Simulation summary

rev-vdW-DF2//r2SCAN+rVV10 run on clean (111) surface of copper, tricarbonyl(trimethylenemethane)ruthenium adsorbed on a full inhibitor layer of ethanol (bound by EtOH → C2H5O* + ½ H2; 4.7 per nm²), 1.48 nm² supercell (remark: not checked against measurements) finished: molecular adsorption energy (negative if bound) = -0.30 eV
HSE06-D3(BJ)//r2SCAN+rVV10 run on a-Si3N4 slab terminated by NH2 (4.3 nm⁻²) and NH (4.3 nm⁻²), triethylaluminium adsorbed, 1.16 nm² supercell (remark: not checked against measurements; one patch of a glass that a learned potential made; the slab has a lower form) finished: molecular adsorption energy (negative if bound) = -1.95 eV